Computed values

According to ωB97M-V//ωB97X-D3(BJ), the reactant complex (RC) of the oxidative addition W(CO)₅(g) + H₂O(g) → WH(OH)(CO)₅(g) (spin singlet) (remark: not checked against measurements) has an enthalpy at 298 K relative to the separated reactants of -85.3 kJ/mol.